Crystal  Space group  Case  Theory  Remark  Result
In2Pd4CaSr3  P1  -  LDA  -  DOS near EF (about ±0.4 eV) 0.450 states/eV per atom; energy relative to the composition-weighted average of Sr2Pd2In and Ca2Pd2In in their C2/c forms 6.410 meV atom⁻¹
ZrHfYLi  P3m1  -  PBEsol  -  DOS near EF (about ±0.4 eV) 1.094 states/eV per atom
In2PSb  R-3m  point defect Sn_Sb, 25% Sn-doped  PBE  -  DOS near EF (about ±0.4 eV) 0.430 states/eV per atom
V2NbTa3N6  P-6  -  PBE  doubtful  DOS near EF (about ±0.4 eV) 0.227 states/eV per atom